DFT results

2H-stannic sulfide, substitutional Li impurity at the Sn site (Li_Sn), 1 out of 9
functional: optB88-vdW
remark: doubtful: it includes the strain energy of another functional's geometry
substitutional energy: 1.9 eV

ZrRhSn (P-62c), Ag substituting for Rh (9-fold site), 1 in 12
functional: r2SCAN
substitutional energy: 2.4 eV

orthorhombic SnGeO4 (Cmmm), substitutional Fe impurity at the Ge site (Fe_Ge), 1 out of 8
functional: r2SCAN+rVV10
substitutional energy: 1.9 eV

tetragonal La2AuIn8 (P4/mmm), substitutional Pt impurity at the Au site (Pt_Au), 1 out of 4
functional: PBEsol
substitutional energy: -0.9 eV

trigonal MoN (molybdenum mononitride) (P3m1), substitutional La impurity at the Mo site (La_Mo), 1 out of 18
functional: PET-OMAD-S (machine-learned potential)
substitutional energy: 1.4 eV

tetragonal Mn2PtGe (P4/mmm), substitutional In impurity at the Ge site (In_Ge), 1 out of 8
functional: r2SCAN
substitutional energy: 0.0 eV

BaSe3 (Pc), Bi substituting for Se (site 3 of 3), 1 in 24
functional: PBEsol
substitutional energy: 0.8 eV

monoclinic Cd2Zn3S2Te3 (Cm), substitutional In impurity at the Cd site (In_Cd) (next to 4 Te), 1 out of 6
functional: r2SCAN+D3(BJ)-ATM
remark: doubtful
substitutional energy: 0.9 eV

tetragonal La2NbO5 (I4/m), substitutional Fe impurity at the Nb site (Fe_Nb), 1 out of 4
functional: PBEsol
remark: doubtful: two programs disagree under PBEsol
substitutional energy: 2.6 eV

delafossite silver aluminium oxide (R-3m), substitutional Mo impurity at the Al site (Mo_Al), 1 out of 7
functional: HSE06
substitutional energy: 4.2 eV

hexagonal Hf6RhSn2 (P-62m), substitutional Nb impurity at the Hf site (Nb_Hf) (13-fold site), 1 out of 18
functional: HSE06
substitutional energy: 0.4 eV

hexagonal NbAu2 (P6/mmm), substitutional Bi impurity at the Nb site (Bi_Nb), 1 out of 9
functional: HSE06
remark: doubtful
substitutional energy: 2.0 eV

tetragonal Ti5In2Bi (I4/mmm), substitutional Cd impurity at the In site (Cd_In), 1 out of 8
functional: r2SCAN
substitutional energy: 0.5 eV

trigonal Cd5Zn3S3Se5 (P3m1), substitutional Te impurity at the S site (Te_S) (site 1 of 3), 1 out of 9
functional: PBEsol
substitutional energy: 0.4 eV

cubic ZrNbW4 (F-43m), substitutional Ta impurity at the Zr site (Ta_Zr), 1 out of 4
functional: MS1
remark: doubtful: it includes the strain energy of another functional's geometry
substitutional energy: 0.8 eV

cubic ZrRuNiIn (F-43m), substitutional vanadium impurity at the Zr site, 1 out of 8
functional: MACE-MPA-0 (machine-learned potential)
substitutional energy: 1.2 eV